DFT results

Crystal  Case  Method  Remark  ¹⁷O quadrupolar coupling constant C_Q [MHz]
amorphous Ga-Zn oxide (Ga:Zn = 1:5)  O atom (bonded to 4 Zn; 3.43 Å from the defect) at interstitial H (charge +1; as a hydroxyl; nearest metals Zn at 2.4 Å, Zn at 2.4 Å, Zn at 2.5 Å, Zn at 2.5 Å and Zn at 2.7 Å)  LAK on r²SCAN geometries  such values missed their lab check; a learned potential made the glass  -2.57
a-In-Zn-O (cation ratio In:Zn = 1:3)  O atom (bonded to 1 In and 2 Zn at 1.93 to 2.03 Å), melt-quench model no. 5, without defects  LAK on r²SCAN geometries  such values missed their lab check; a learned potential made the glass; the sign means little, as η is near 1  -4.70